Computed values

| Compound | System | Method | Remark | Reaction energy to form it from the gases CH₄, HI and H₂ [eV] | Coverage-induced change in adsorption energy from the clean surface (positive if weaker) [eV] |
|---|---|---|---|---|---|
| CH3CHI adsorbed on Ru(0001) precovered with 2.9 CH2CHCH2 per nm² | 1.02 nm² cell | rev-vdW-DF2 | this method missed its lab check on clean surfaces; an adsorbed state may be short-lived | 0.91 | -0.98 |